First-principles data

Ce$_{2}$CsBr$_{6}$ in P$\bar{3}$1m; r2SCAN+U; field gradient Vzz (Cs) -0.71 ×10²¹ V/m²; field gradient's asymmetry (Cs) 0.28; quadrupole coupling size (Cs) 0.059 MHz; highest NQR line (Cs) 0.013 MHz; field gradient Vzz (Br) -5.75 ×10²¹ V/m²; field gradient's asymmetry (Br) 0.19
Ge$_{8}$Te$_{7}$Se in R3m; r2SCAN+rVV10; distance to the next valence band 0.15 eV